{"formula": "Mn3OF5", "sg": "C2/m", "xc": "r2SCAN+U", "bulk modulus [GPa]": 101}